| crystal | system | functional | remark | core-level Sn 3d5/2 binding energy (from the vacuum level of the adsorbate-free surface, calibrated to one measured line) [eV] |
|---|---|---|---|---|
| hydroxylated α-cristobalite SiO₂(101) (single silanols, 4.9 OH/nm²) | Sn atom (bonded to 4 F, and to 2 O of the surface) of intact adsorbed SnF4, adsorbed at a surface density of 0.61 × 10¹⁴ per cm² | HSE06 ΔSCF on r²SCAN+rVV10 geometries | its lab check passed, but had no case like this; its calibration, in a metal, may not carry over | 494.14 |